Simulation summary

Compound	Case	Method	Remark	Result
Ni-terminated δ-Ni2Si(100) with Cl substituted for one Ni atom 3.8 Å below the surface	axes b < a < c, Cl relaxes off the site	rev-vdW-DF2	this method missed its lab check on pure metals; the clean slab may be magnetic	ΔE_sub for μ(Cl) = E(HCl gas) − ½ E(H2 gas) and μ(Ni) = E(FM solid Ni) 4.08 eV
one Ag atom filling a single Pt vacancy 1.0 Å beneath the Si-terminated (011) facet of PtSi	axes b < a < c, Ag relaxes off the site	rev-vdW-DF2	this method missed its lab check on pure metals	substitution energy E_sub (Ag on the Pt site, elemental solid reference states) 1.71 eV; segregation energy ΔE_seg referenced to a like site 4.0 Å beneath the surface (negative values favour this site) -0.36 eV
substitutional Si at the Al site 4.4 Å below the Al/Ir-terminated IrAl(110) surface	-	rev-vdW-DF2	this method missed its lab check on pure metals	substitution energy E_sub (Si on the Al site, elemental solid reference states) 0.98 eV
one Ni atom filling a single Ir vacancy 0.8 Å beneath the Si-terminated (011) facet of IrSi	axes b < a < c	BEEF-vdW on rescaled rev-vdW-DF2 geometries	the same calculation in rev-vdW-DF2 missed its lab check on pure metals	E_sub (Ni replacing Ir, vs. solid Ir and FM solid Ni) 0.04 eV; segregation energy ΔE_seg referenced to a like site 3.5 Å beneath the surface (negative values favour this site) -0.05 eV
single Ta dopant replacing a host atom 0.7 Å under the Ru(10-10) surface	-	rev-vdW-DF2	this method missed its lab check on pure metals	substitution energy E_sub (Ta on the Ru site, elemental solid reference states) -1.20 eV; segregation energy ΔE_seg referenced to a like site 4.6 Å beneath the surface (negative values favour this site) -0.45 eV
single Al dopant replacing a host atom 3.6 Å under the Cu(100) surface	-	BEEF-vdW on rescaled rev-vdW-DF2 geometries	the same calculation in rev-vdW-DF2 missed its lab check on pure metals	substitution energy E_sub (Al on the Cu site, elemental solid reference states) -0.69 eV; segregation energy ΔE_seg referenced to a like site 5.4 Å beneath the surface (negative values favour this site) 0.00 eV
single O-for-Si substitution 3.0 Å under the mixed Co–Si termination of CoSi(100)	O relaxes off the site	r2SCAN+rVV10 on rescaled rev-vdW-DF2 geometries	the same calculation in rev-vdW-DF2 missed its lab check on pure metals; the slab may have a lower magnetic state; the clean slab may be magnetic	O-for-Si substitutional energy with μ(O) = E(H2O, gas) − E(H2, gas) and μ(Si) = E(solid Si) per atom 3.57 eV
P substituting for one Mo atom in the outermost plane of stepped Mo(321)	-	RPBE on rescaled rev-vdW-DF2 geometries	the same calculation in rev-vdW-DF2 missed its lab check on pure metals	E_form(P_Mo) with respect to PH3(g) − 3/2 H2(g) and solid Mo -2.33 eV; segregation energy ΔE_seg referenced to a like site 4.0 Å beneath the surface (negative values favour this site) -2.73 eV
one Zn atom filling a single Ta vacancy 0.8 Å beneath the Si-terminated (10-12) facet of TaSi2	Zn relaxes off the site	rev-vdW-DF2	this method missed its lab check on pure metals	substitution energy E_sub (Zn on the Ta site, elemental solid reference states) 1.62 eV; segregation energy ΔE_seg referenced to a like site 4.2 Å beneath the surface (negative values favour this site) -2.02 eV
Ni in place of one Al atom 5.3 Å below the Al-terminated Al3Ta(110) surface	-	rev-vdW-DF2	this method missed its lab check on pure metals	E_sub (Ni replacing Al, vs. solid Al and FM solid Ni) 0.22 eV
F substituting for one W atom in the first layer of the W(110) surface	F relaxes off the site	rev-vdW-DF2	this method missed its lab check on pure metals; metastable, as the impurity lies lower away from the site	substitutional formation energy E_f (μ_F from gaseous HF minus 1/2 H2, μ_W from bulk solid W) 0.12 eV; segregation energy ΔE_seg referenced to a like site 4.4 Å beneath the surface (negative values favour this site) -4.50 eV
Ge_Mo defect 1.1 Å beneath the Si-terminated surface of tetragonal MoSi2(112)	Ge relaxes off the site	r2SCAN+rVV10 on rescaled rev-vdW-DF2 geometries	the same calculation in rev-vdW-DF2 missed its lab check on pure metals; metastable, as the impurity lies lower away from the site	substitution energy E_sub (Ge on the Mo site, elemental solid reference states) 3.06 eV; segregation energy ΔE_seg referenced to a like site 5.0 Å beneath the surface (negative values favour this site) -1.99 eV
single In-for-Co substitution 2.1 Å under the mixed Al–Co termination of CoAl(110)	-	r2SCAN+rVV10 on rescaled rev-vdW-DF2 geometries	the same calculation in rev-vdW-DF2 missed its lab check on pure metals; the slab may have a lower magnetic state; metastable, as a structure with a displaced host atom lies over 1 eV lower	substitution energy of In for Co (In referenced to gas-phase InH3 minus 3/2 H2, Co to ferromagnetic bulk Co) 0.52 eV; segregation energy ΔE_seg referenced to a like site 4.1 Å beneath the surface (negative values favour this site) -1.17 eV
substitutional Zn at the Ni site 4.0 Å below the Ni/Si-terminated NiSi(111) surface	axes b < a < c	RPBE on rescaled rev-vdW-DF2 geometries	the same calculation in rev-vdW-DF2 missed its lab check on pure metals	Zn-on-Ni substitutional formation energy E_form with chemical potentials from the elemental solids (Ni ferromagnetic) 1.99 eV
single Ta_Rh defect on a site 2.2 Å under the stepped (211) surface of Rh	-	r2SCAN+rVV10 on rescaled rev-vdW-DF2 geometries	the same calculation in rev-vdW-DF2 missed its lab check on pure metals; the slab may have a lower magnetic state	substitution energy E_sub (Ta on the Rh site, elemental solid reference states) -2.49 eV; segregation energy ΔE_seg referenced to a like site 4.5 Å beneath the surface (negative values favour this site) -0.54 eV
Ga in place of one Al atom in the top plane of the Al-terminated θ-CuAl2(001) surface	-	RPBE on rescaled rev-vdW-DF2 geometries	the same calculation in rev-vdW-DF2 missed its lab check on pure metals; run without spin, though it may be magnetic	E_form(Ga_Al) with respect to GaH3(g) − 3/2 H2(g) and solid Al -1.34 eV; segregation energy ΔE_seg referenced to a like site 4.7 Å beneath the surface (negative values favour this site) -0.37 eV